crystal; system; theory; remark; mean ICOHP of the intact Si–Si back bonds before modification, for surface Si bonded to 1 I of the added atoms [eV]; post-modification mean ICOHP of surviving Si-Si back bonds at surface Si bonded to 1 added I [eV]
Si(111), with one H on each top Si atom, after replacing 5.2 H per nm² by I; 1.15 nm² cell; r2SCAN+rVV10; from a provisional projection; -5.55; -5.51